Computed values

With DFT-r2SCAN, we obtain for NpZr3N6 (space group R-3, rhombohedral) a principal EFG component V_zz at the Zr site of -9.55 ×10²¹ V/m², a η_Q(Zr) of 0.47, an abs(C_Q) for Zr of 40.6 MHz and a highest ν_NQR(Zr) of 11.7 MHz.
Calculations on Sc8Sn2Te (space group C2/m, monoclinic) with DFT-r2SCAN yield a principal EFG component V_zz at the Sn site of -6.33 ×10²¹ V/m², a η_Q(Sn) of 0.61, a principal EFG component V_zz at the Te site of 13.1 ×10²¹ V/m² and a η_Q(Te) of 0.35.
Calculations on PdAuGa2 (space group C2/m, monoclinic) with DFT-r2SCAN yield a principal EFG component V_zz at the Pd site of -9.10 ×10²¹ V/m², a η_Q(Pd) of 0.60, an abs(C_Q) for Pd of 145 MHz, a highest ν_NQR(Pd) of 41.1 MHz, a principal EFG component V_zz at the Ga site of -5.25 ×10²¹ V/m² and a η_Q(Ga) of 0.10.
Calculations on Sr3Al2As4 (space group C2/c, monoclinic) with r2SCAN+rVV10 yield a principal EFG component V_zz at the Al site of 0.46 ×10²¹ V/m², a η_Q(Al) of 0.56, an abs(C_Q) for Al of 1.63 MHz and a highest ν_NQR(Al) of 0.463 MHz.
With r2SCAN+U, we obtain for HoNiO3 (space group Pnma) a principal EFG component V_zz at the Ni site of -0.97 ×10²¹ V/m², a η_Q(Ni) of 0.48, an abs(C_Q) for Ni of 3.80 MHz and a highest ν_NQR(Ni) of 1.97 MHz.
With r2SCAN+U, we obtain for Ni5HfO4(BO3)2 (space group Pnma) a principal EFG component V_zz at the Hf site of 28.4 ×10²¹ V/m², a η_Q(Hf) of 0.59, an abs(C_Q) for Hf of 2317 MHz and a highest ν_NQR(Hf) of 478 MHz.
Calculations on Ti4Mn2In5 (space group P2/m, monoclinic) with DFT-r2SCAN yield a principal EFG component V_zz at the Mn site of -4.75 ×10²¹ V/m², a η_Q(Mn) of 0.02, an abs(C_Q) for Mn of 37.9 MHz and a highest ν_NQR(Mn) of 11.4 MHz.
With DFT-r2SCAN, we obtain for Rb2PbP4O12 (space group I-4, tetragonal) a principal EFG component V_zz at the P site of -8.04 ×10²¹ V/m² and a η_Q(P) of 0.61.
With DFT-r2SCAN, we obtain for TbCo4B4 (space group P42/nmc) a principal EFG component V_zz at the Co site of -2.19 ×10²¹ V/m², a η_Q(Co) of 0.78, an abs(C_Q) for Co of 22.2 MHz, a highest ν_NQR(Co) of 4.45 MHz, a principal EFG component V_zz at the B site of -0.58 ×10²¹ V/m² and a η_Q(B) of 0.32.
Calculations on Rb2PbSeS2 (space group P-1, triclinic) with r2SCAN+rVV10 yield a principal EFG component V_zz at the Pb site of -29.0 ×10²¹ V/m², a η_Q(Pb) of 0.98, a principal EFG component V_zz at the Se site of 48.1 ×10²¹ V/m² and a η_Q(Se) of 0.07.
With r2SCAN+rVV10, we obtain for PbAc2Si2S8 (space group Cc) a principal EFG component V_zz at the Pb site of 19.6 ×10²¹ V/m² and a η_Q(Pb) of 0.79.
Calculations on C22H26CdN8O6 (space group P-1, triclinic) with r2SCAN+rVV10 yield a principal EFG component V_zz at the Cd site of 12.9 ×10²¹ V/m² and a η_Q(Cd) of 0.93.
With DFT-r2SCAN, we obtain for LaAgGa3 (space group I4mm, tetragonal) a principal EFG component V_zz at the La site of 5.21 ×10²¹ V/m², a η_Q(La) of 0.00, an abs(C_Q) for La of 26.0 MHz, a highest ν_NQR(La) of 5.57 MHz, a principal EFG component V_zz at the Ag site of -2.07 ×10²¹ V/m² and a η_Q(Ag) of 0.00.
Calculations on AgCoF3 (space group R-3c, rhombohedral) with r2SCAN+U yield a principal EFG component V_zz at the F site of 6.33 ×10²¹ V/m² and a η_Q(F) of 0.29.
Calculations on BaLa2ZnS5 (space group I4/mcm, tetragonal) with DFT-r2SCAN yield a principal EFG component V_zz at the Ba site of -3.74 ×10²¹ V/m², a η_Q(Ba) of 0.00, an abs(C_Q) for Ba of 21.4 MHz, a highest ν_NQR(Ba) of 10.7 MHz, a principal EFG component V_zz at the La site of -4.42 ×10²¹ V/m² and a η_Q(La) of 0.30.
With DFT-r2SCAN, we obtain for SrMg4AgIn2 (space group R-3m, rhombohedral) a principal EFG component V_zz at the Sr site of -1.03 ×10²¹ V/m², a η_Q(Sr) of 0.00, an abs(C_Q) for Sr of 7.56 MHz, a highest ν_NQR(Sr) of 1.26 MHz, a principal EFG component V_zz at the Ag site of 3.96 ×10²¹ V/m² and a η_Q(Ag) of 0.00.